Computed values

rhombohedral Hf3Si3N8 (space group R3), O atom occupying a N lattice site (next to 3 Si), 1 in 16; PBE; lattice constant a 9.345 Å; lattice constant c 6.708 Å; mean distance from the doped site to its 3 nearest neighbours 1.923 Å; change in volume per atom 1.991 %
1T'-molybdenum ditelluride, Bi atom occupying a Te lattice site (site 2 of 4), 12.5% Bi; r2SCAN+D3(BJ); lattice constant a 6.343 Å; lattice constant b 3.499 Å; lattice constant c 13.69 Å; mean distance from the doped site to its 3 nearest neighbours 2.837 Å; change in volume per atom -1.386 %
rhombohedral FeCSe3 (space group R-3c), B atom occupying a C lattice site, 1 in 6; PBEsol; lattice constant a 5.769 Å; lattice constant c 16.68 Å; mean distance from the doped site to its 3 nearest neighbours 1.929 Å; change in volume per atom -0.019 %
cubic zinc sulfide, Cd atom occupying a Zn lattice site, 1 in 16; r2SCAN; lattice constant a 5.418 Å; mean distance from the doped site to its 4 nearest neighbours 2.507 Å; change in volume per atom 1.852 %